DFT results

According to transition-state theory on optB88-vdW//r2SCAN+rVV10, the reaction Ru(cymene)(chd) → Ru(cymene)* + chd* (Ru(cymene)(chd) = (1,3-cyclohexadiene)(p-cymene)ruthenium) at a full inhibitor layer of bis(dimethylamino)dimethylsilane (bound by SiMe2(NMe2)2 → SiC6H17N2* + ½ H2; 1.9 per nm²) on clean Ru(0001) (1.57 nm² surface unit cell, gas-phase pressure of 10 Pa) (remark: not checked against measurements; from a constrained structure, not a true saddle; the final products' energy is unknown; the inhibitors move aside, over an unknown barrier; the top may be a constrained point on the way into the layer; with estimated vibrations) has a log10 of the site-normalised net rate (s⁻¹) at 150 °C, parallel reactions not considered of -46.3, a log10 of the site-normalised net rate (s⁻¹) at 250 °C, parallel reactions not considered of -38.0 and a log10 of the site-normalised net rate (s⁻¹) at 350 °C, parallel reactions not considered of -32.3.
According to transition-state theory on rev-vdW-DF2//r2SCAN+rVV10, the reaction [C2H3O2]* + AlMe2(OiPr) → Me* + [C2H3O2]AlMe(OiPr)* (AlMe2(OiPr) = isopropoxodimethylaluminium) at a full inhibitor layer of acetic acid (bound by AcOH + OH* → C2H3O2* + H2O; 5.4 per nm²), less one molecule per cell, on a-Al2O3 slab with 7.2 surface OH per nm² (1.11 nm² surface unit cell, gas-phase pressure of 10 Pa) (remark: not checked against measurements; an unconfirmed saddle; one patch of a glass that a learned potential made; the product can fall back, so it assumes a further step that takes 1 s; the reference layer relaxed to a lower form; the slab has a lower form; with estimated vibrations) has a log10 of the site-normalised net rate (s⁻¹) at 150 °C, parallel reactions not considered of -15.4, a log10 of the site-normalised net rate (s⁻¹) at 250 °C, parallel reactions not considered of -15.8 and a log10 of the site-normalised net rate (s⁻¹) at 350 °C, parallel reactions not considered of -16.0.
According to transition-state theory on r2SCAN+rVV10, the reaction O-H* + IMe → O* and (IMe·H)* (IMe = 1,3-dimethylimidazol-2-ylidene) on a-SiO2 slab with 4.1 surface OH per nm² (1.45 nm² surface unit cell, gas-phase pressure of 10 Pa) (remark: this method missed its lab check on sticking probabilities; no saddle was found; one patch of a glass that a learned potential made; the product can fall back, so it assumes a further step that takes 1 s; the reference surface relaxed to a lower form; the slab has a lower form) has a log10 of the site-normalised net rate (s⁻¹) at 150 °C, parallel reactions not considered of 4.4, a log10 of the site-normalised net rate (s⁻¹) at 250 °C, parallel reactions not considered of 4.4, a log10 of the site-normalised net rate (s⁻¹) at 350 °C, parallel reactions not considered of 2.9 and a log10 of the site-normalised net rate (s⁻¹) at 450 °C, parallel reactions not considered of 0.7.
At the transition-state theory on HSE06-D3(BJ)//r2SCAN+rVV10 level, the reaction OH* + BuPO3H2 → O2P(OH)Bu* + H2O (BuPO3H2 = butylphosphonic acid) on native oxide of tungsten, modeled as amorphous WO3 with 4.1 OH per nm² (1.46 nm² surface unit cell, gas-phase pressure of 10 Pa) (remark: r2SCAN+rVV10 missed its lab check on sticking probabilities; an upper limit; from a constrained structure, not a true saddle; one patch of a glass that a learned potential made; with estimated vibrations) shows a log10 of the site-normalised net rate (s⁻¹) at 150 °C, parallel reactions not considered of -0.1, a log10 of the site-normalised net rate (s⁻¹) at 250 °C, parallel reactions not considered of 1.9, a log10 of the site-normalised net rate (s⁻¹) at 350 °C, parallel reactions not considered of 1.2 and a log10 of the site-normalised net rate (s⁻¹) at 450 °C, parallel reactions not considered of 0.6.
At the transition-state theory on optB88-vdW//r2SCAN+rVV10 level, the reaction C4H10O3P* → C4H10O2P* + O* at a full inhibitor layer of butylphosphonic acid (bound by BuPO3H2 → PC4H10O3* + ½ H2; 5.4 per nm²) on bare Cu(111) (1.48 nm² cell) (remark: r2SCAN+rVV10 missed its lab check on layers' densities and losses; faster ways of decomposing weren't searched; other bonds change too; the product can fall back, so it assumes a further step that takes 1 s; the products may lie far above their lowest places) shows a log10 of the site-normalised net rate (s⁻¹) at 150 °C, parallel reactions not considered of -25.1, a log10 of the site-normalised net rate (s⁻¹) at 250 °C, parallel reactions not considered of -20.3, a log10 of the site-normalised net rate (s⁻¹) at 350 °C, parallel reactions not considered of -17.1 and a log10 of the site-normalised net rate (s⁻¹) at 450 °C, parallel reactions not considered of -14.7.
At the transition-state theory on rev-vdW-DF2//r2SCAN+rVV10 level, the reaction Ru(tmm)(CO)3 → Ru(tmm)(CO)2* + CO* (Ru(tmm)(CO)3 = tricarbonyl(trimethylenemethane)ruthenium) at a full inhibitor layer of butanal (bound by butanal → C4H7O* + ½ H2; 5.6 per nm²) on clean TiN(100) (1.78 nm² surface unit cell, gas-phase pressure of 10 Pa) (remark: not checked against measurements; a higher saddle may lie on the way; from a constrained structure, not a true saddle; its electronic state is in doubt; the inhibitors move aside, over an unknown barrier; the product can fall back, so it assumes a further step that takes 1 s; with estimated vibrations) shows a log10 of the site-normalised net rate (s⁻¹) at 150 °C, parallel reactions not considered of -29.4, a log10 of the site-normalised net rate (s⁻¹) at 250 °C, parallel reactions not considered of -24.4 and a log10 of the site-normalised net rate (s⁻¹) at 350 °C, parallel reactions not considered of -22.2.
According to transition-state theory on optB88-vdW//r2SCAN+rVV10, the reaction HfCp2Cl2 → Hf(C5H5)Cl2* + C5H5* (with further changes of bonds; HfCp2Cl2 = dichlorobis(cyclopentadienyl)hafnium) on bare C54-TiSi2(001) (1.57 nm² cell, gas at 10 Pa) (remark: r2SCAN+rVV10 missed its lab check on sticking probabilities; a higher saddle may lie on the way; other bonds change too; the adsorbed molecule has a nearly broken bond; the saddle may be that of another motion; the slab has a lower form) has a log10 of the site-normalised net rate (s⁻¹) at 150 °C, parallel reactions not considered of 4.1, a log10 of the site-normalised net rate (s⁻¹) at 250 °C, parallel reactions not considered of 4.1, a log10 of the site-normalised net rate (s⁻¹) at 350 °C, parallel reactions not considered of 3.9 and a log10 of the site-normalised net rate (s⁻¹) at 450 °C, parallel reactions not considered of 3.7.
According to transition-state theory on optB88-vdW//r2SCAN+rVV10, the reaction O-H* + Ru(EtCp)(dmpd) → O-Ru(EtCp)* + Hdmpd (Ru(EtCp)(dmpd) = (2,4-dimethylpentadienyl)(ethylcyclopentadienyl)ruthenium) on a-TiO2 slab with 4.1 surface OH per nm² (1.46 nm² surface unit cell, gas-phase pressure of 10 Pa) (remark: r2SCAN+rVV10 missed its lab check on sticking probabilities; a lower path may exist; one patch of a glass that a learned potential made; the product can fall back, so it assumes a further step that takes 1 s) has a log10 of the site-normalised net rate (s⁻¹) at 150 °C, parallel reactions not considered of -2.5, a log10 of the site-normalised net rate (s⁻¹) at 250 °C, parallel reactions not considered of 0.8, a log10 of the site-normalised net rate (s⁻¹) at 350 °C, parallel reactions not considered of 2.3 and a log10 of the site-normalised net rate (s⁻¹) at 450 °C, parallel reactions not considered of 2.5.